- NaYAsBr [R3m, #160], under biaxial strain of +2% in the (0001) plane, other dimensions fixed: PBE total energy per atom referenced to zero strain 6.124 meV per atom, average in-plane stress (tensile positive) 1.644 GPa
- CoIrNiSi6 [P3m1, #156]: MACE-MPA-0 (machine-learned potential) isotropic shear modulus μ (Hill approximation) 44.44 GPa, polycrystalline Young's modulus (Hill) 122.9 GPa, elastic stiffness coefficient c11 229.1 GPa, elastic stiffness coefficient c12 138.8 GPa, elastic stiffness coefficient c13 144.4 GPa, elastic stiffness coefficient c33 264.1 GPa